Computed values

At the r²SCAN level, Pd diffusion along the coincidence interface of Ru(0001) with Ti-terminated TiN(111) (matched at 16:13 surface cells, rotated by 13.9°, TiN strained by 0.3% and 0.3%) (remark: this method missed its lab check; an idealized interface) shows a relative stability of substitutional Pd (energy above the lowest-energy Pd state there) of 0.00 eV and an energy difference between the substitutional Pd–vacancy pair on Ru sites and the most stable state of Pd there of 1.54 eV. At the RPBE level, Pd diffusion along the coincidence interface of Ir(111) with O-terminated α-quartz SiO2(0001) (matched at 13:4 surface cells, rotated by 13.9°, SiO2 strained by -0.4% and -0.4%) (remark: the same calculation in r2SCAN missed its lab check; an idealized interface) shows a relative stability of substitutional Pd (energy above the lowest-energy Pd state there) of 0.07 eV, an energy difference between the substitutional Pd–vacancy pair on Ir sites and the most stable state of Pd there of 0.00 eV and an energy difference between the Pd interstitial or interstitialcy and the most stable state of Pd there of 0.64 eV.